First-principles data

revTPSS gives ZnGeS3 (R-3, no. 148) a me* of 0.17 m_e.
HSE06+D3(BJ) gives C6H14N2Te10 (P-1, no. 2) (under uniaxial strain of -2.4% in the [100] direction) a computed min. direct gap of 1.340 eV.
DFT-r2SCAN predicts that the Mn-Ni-Zn compound MnNi6Zn (P-6m2, no. 187) (uniaxial [1-100] strain of -3.6%, laterally clamped) has a magnetic moment of 0.86 μB/atom.
DFT-PBEsol gives the scandium zirconium niobium carbide ScZr2NbC4 (P2/m, no. 10) an average volume per atom of 12.1 Å³/atom.